## C (space group Fd-3m), In_C, charge 0, spin 1/2, about C3v symmetry, nucleus: C with 4 C at 1.49 to 1.56 Å, 1.49 Å from the atom with the most spin, mean of 3 alike
r²SCAN on HSE06 geometries results
remark: in a test radical the isotropic part was over 25% off the all-electron value
¹³C isotropic hyperfine parameter a_iso: -15.4 MHz
¹³C anisotropic hyperfine parameter b (A∥ = a + 2b): 2.37 MHz